Computed values

According to r²SCAN+rVV10, a surface Hf atom (bonded to 6 O; 2.1 Å below the adsorbate-free surface's top heavy atom) beside the adsorbed product of the step O-H* + (O)2Hf(NMe2)2* → (O)3Hf(NMe2)* + HNMe2 (earlier: Hf(NMe2)4 binds at O-H and loses NMe2 as HNMe2, then the grafted group loses NMe2 as HNMe2 to another O-H) on OH-terminated m-HfO$_{2}$(-111) (terminal OH: 2.3 nm⁻², bridging OH: 2.3 nm⁻²) (surface coverage 0.76 nm⁻²) (remark: the product may have lower forms) has a shortest bond length Hf-O of 2.04 Å and a longest bond length Hf-O of 2.18 Å.